| compound | system | theory | remark | standard free energy change ΔG° at 25 °C [kJ/mol] |
|---|---|---|---|---|
| the aqueous conversion of [Ti(C3H2O4)(OH)3(H2O)]⁻ (distorted octahedral, singlet, ligand bound by 2 carboxyl O) to [Ti(C3H2O4)(OH)3]⁻ (trigonal bipyramidal, singlet, ligand bound by 2 carboxyl O) | balanced by liquid water; ligand, in any protonation state: malonate | LC-ωPBE-D3(BJ)/SMD//B3LYP-D4 with no outer waters | not checked against measurements | -1.6 |
| aqueous conversion of [Zn(C4H5O6)(H2O)4]⁺ (octahedral, singlet, ligand bound by 1 alcohol OH and 1 carboxyl O, protonated at alcohol O, carboxyl O and coordinated alcohol O) to [Zn(C4H5O6)(H2O)5]⁺ (octahedral, singlet, ligand bound by 1 carboxyl O, protonated at alcohol O ×2 and carboxyl O) | balanced by liquid water; ligand, in any protonation state: L-tartrate | LC-ωPBE-D3(BJ)/SMD//B3LYP-D4 with no outer waters | not checked against measurements | 14.5 |
| aqueous conversion of [In(C4H4O5)(H2O)3]⁺ (octahedral, singlet, ligand bound by 1 alcohol OH and 2 carboxyl O, protonated at coordinated alcohol O) to [In(C4H4O5)(H2O)4]⁺ (pentagonal bipyramidal, singlet, ligand bound by 1 alcohol OH and 2 carboxyl O, protonated at coordinated alcohol O) | balanced by liquid water; ligand, in any protonation state: L-malate | r2SCAN-D4/SMD//B3LYP-D4 with no outer waters | not checked against measurements | 7.1 |
| the aqueous conversion of [Co(HO2)2(H2O)3] (trigonal bipyramidal, quartet, ligand bound by 2 O, protonated at O ×2) to [Co(HO2)2(H2O)4] (octahedral, quartet, ligand bound by 2 O, protonated at O ×2) | balanced by liquid water; ligand, in any protonation state: peroxide | LC-ωPBE-D3(BJ)/SMD//B3LYP-D4 with no outer waters | not checked against measurements | 16.8 |
| the aqueous conversion of [Ba(C2O4)(H2O)8] (tricapped trigonal prismatic, singlet, ligand bound by 1 carboxyl O) to [Ba(C2O4)(H2O)6] (dodecahedral, singlet, ligand bound by 2 carboxyl O) | balanced by liquid water; ligand, in any protonation state: oxalate | PBE0-D3(BJ)/SMD//B3LYP-D4 with no outer waters | not checked against measurements | -5.1 |
| the aqueous conversion of [In(HO2)2(H2O)4]⁺ (octahedral, singlet, ligand bound by 2 O, protonated at O ×2) to [In(HO2)(H2O2)(OH)(H2O)3]⁺ (octahedral, singlet, ligand bound by 1 O and 1 OH, protonated at O ×2 and coordinated O) | balanced by liquid water; ligand, in any protonation state: peroxide | ωB97M-V/SMD//B3LYP-D4 with 12 explicit outer waters and a learned potential's vibrations | not checked against measurements; unsure by about 10 kJ/mol; a structure keeps a stray imaginary mode | 10.0 |
| aqueous conversion of [Zn(C3H2O4)(H2O)4] (octahedral, singlet, ligand bound by 2 carboxyl O) to [Zn(C3H2O4)(H2O)5] (octahedral, singlet, ligand bound by 1 carboxyl O) | balanced by liquid water; ligand, in any protonation state: malonate | r2SCAN-D4/SMD//B3LYP-D4 with no outer waters | not checked against measurements | 21.6 |
| aqueous conversion of [Al(C4H2O4)(H2O)4]⁺ (octahedral, singlet, ligand bound by 2 carboxyl O) to [Al(C4H2O4)(H2O)5]⁺ (octahedral, singlet, ligand bound by 1 carboxyl O) | balanced by liquid water; ligand, in any protonation state: maleate | LC-ωPBE-D3(BJ)/SMD//B3LYP-D4 with no outer waters | not checked against measurements | 13.9 |
| aqueous conversion of [Ru(C2HO4)(H2O)5]²⁺ (octahedral, doublet, ligand bound by 1 carboxyl O, protonated at carboxyl O) to [Ru(C2HO4)(H2O)4]²⁺ (octahedral, doublet, ligand bound by 2 carboxyl O, protonated at carboxyl O) | balanced by liquid water; ligand, in any protonation state: oxalate | r2SCAN-D4/SMD//B3LYP-D4 with no outer waters | not checked against measurements | -0.8 |
| aqueous conversion of [ScF5(H2O)]²⁻ (octahedral, singlet) to [ScF5]²⁻ (trigonal bipyramidal, singlet) | balanced with H2O(l) | r2SCAN-D4/SMD//B3LYP-D4 with no outer waters | not checked against measurements | 2.4 |
| aqueous conversion of [MnF2(H2O)4] (octahedral, sextet) to [MnF2(H2O)3] (trigonal bipyramidal, sextet) | balanced with H2O(l) | ωB97M-V/SMD//B3LYP-D4 with no outer waters | not checked against measurements | -1.0 |
| aqueous conversion of [Cd(C3H4N2)(OH)(H2O)4]⁺ (octahedral, singlet, ligand bound by 1 ring N, protonated at ring N) to [Cd(C3H4N2)(OH)(H2O)3]⁺ (trigonal bipyramidal, singlet, ligand bound by 1 ring N, protonated at ring N) | balanced by liquid water; ligand, in any protonation state: imidazole | PBE0-D3(BJ)/SMD//B3LYP-D4 with no outer waters | not checked against measurements | -6.7 |